compound, space group, system, theory, remark, result
Tl₃AsS₃, R3m, "substitutional Te impurity at the As site, 1-in-4 replacement", MACE-MPA-0 (machine-learned potential), -, substitution energy E_sub 1.0 eV
Ba₂AlTaO₆, P4/mmm, "neutral Ba vacancy, 40-atom supercell, elemental reference states", DFT (r2SCAN), -, ΔE_f 8.9 eV
Ag₂CuSn, P2₁/m, -, PET-MAD-S 1.6 (machine-learned potential), -, bulk modulus B 88 GPa
Ta3Ge2Si4, C2, "(001) surface, 20.0 Å film", MACE-MPA-0 (machine-learned potential), -, E_surf 1.6 J/m^2
CdHgSe2, Pmn21, "Al substituting for Hg, 12.5% Al", DFT (PBE), -, lattice parameter along the a axis 4.419 Å; unit-cell edge length b 8.746 Å; lattice constant c 6.212 Å; average of the 4 shortest interatomic distances from the doping site 2.457 Å; volumetric strain based on volume per atom -0.684 %
Fe3Ni2, C2/m, -, PET-OMat-S (machine-learned potential), -, lowest ω_opt(Γ) (< 0 if imaginary) 60.95 cm^-1
TaSiC₂, P3m1, -, PET-OMat-S (machine-learned potential), without LO-TO splitting, highest optical phonon frequency at Γ 702 cm^-1
Al₃InN₂As₂, P3m1, -, MACE-MPA-0 (machine-learned potential), -, average volume per atom 18 Å³ per atom